Computed values

Calculations on Rh$_2$CoNi$_5$Ag$_4$ (space group P1, triclinic) with HSE06 (remark: doubtful: it includes the strain energy of another functional's geometry) yield a ΔE$_f$ of 0.08 eV/atom.